With PBEsol, we obtain for a L21 VCo₂Al(110) slab (8.0 Å thick layer) a workfunction of 4.83 eV.
With HSE03, we obtain for the (100) surface of InBiGaAlSb4 (space group I-4) (15.9 Å film) (remark: doubtful: the cell's symmetry or starting geometry may have kept it from a lower structure) an electron affinity χ of 4.53 eV.
Calculations on a TaMo₄(0001) slab (space group R3̄m) (9.1 Å thick layer) with SCAN yield a calculated VBM–CBM gap of 0.00 eV.
Calculations on Ta2HfNbCo6Ga2 (space group P3m1) with PBEsol yield a density of states within about 0.4 eV of the Fermi energy of 1.245 states/eV per atom.
Calculations on a two-dimensional crystal of GaS (gallium monosulfide) with WC yield an ionisation energy of 6.16 eV.
Calculations on a (111) slab of C (carbon) (space group Fd3̄m) (6.2 Å film with H-terminated surfaces) with SCC-DFTB+LJ (tight binding) yield a calculated smallest valence-to-conduction band gap at the same k-point of 7.707 eV. When bulk C (diamond, Fd-3m) is measured, the smallest direct gap is 7.02 eV (single crystal, 295 K, reflectance).
With PET-OMAD-S (machine-learned potential), we obtain for an ordered Mg₀.₅Zn₀.₅O(112̄0) slab (space group R3m) (4.9 Å thick layer) a γ_surf of 1.27 J/m².
With MACE-MPA-0 (machine-learned potential), we obtain for MnFeCo (space group I4mm) a G_VRH of 66.36 GPa, a Young's modulus (Voigt–Reuss–Hill average) of 161.1 GPa, a C11 of 214.1 GPa, a C12 of -33.84 GPa, a C13 of 93.12 GPa and a C33 of 148.9 GPa.
With HSE06, we obtain for the (110) surface of chalcopyrite AgAlS2 (space group I-42d) (6.0 Å film) an ionisation energy of 6.80 eV.
With PBE, we obtain for a Ge₅Si(112̄0) slab (space group P3m1) (8.1 Å film with H-terminated surfaces) an ionisation energy of 4.53 eV.
With r²SCAN, we obtain for a Ge₆SiC(112̄0) slab (space group P3m1) (5.7 Å thick layer) a density of states within about 0.2 eV of the Fermi energy of 0.344 states/eV per atom.
With PBEsol, we obtain for a tin substitutional on antimony in a sheet of Sb₂Se₃ (diantimony triselenide) (substitution level 1/14) (remark: doubtful: the moment doesn't fit the electron count, so bands are partly filled on this k-mesh) a total spin magnetic moment of the cell of 0.566 μB and a largest on-site spin moment of 0.088 μB.
Calculations on KRbCrF₆ (space group F4̄3m) with LAK yield a net magnetization of 0.22 Bohr magnetons per atom.
Calculations on the (100) surface of LuRu2Si2 (space group I4/mmm) (6.2 Å film) with PBEsol yield a density of states within about 0.2 eV of the Fermi energy of 0.705 states/eV per atom.
Calculations on a neutral interstitial hydrogen atom in normal spinel magnesium indate (28-atom supercell, elemental reference states) with MACE-MPA-0 (machine-learned potential) yield an energy of formation of 0.61 eV.
With WC, we obtain for a hcp elemental lead(0001) slab (space group P6₃/mmc) (8.8 Å thick layer) a γ_surf of 0.49 J/m². In experiments on Pb (Fm-3m), the mean surface energy is 0.56 J/m² (generally measured just below the melting point).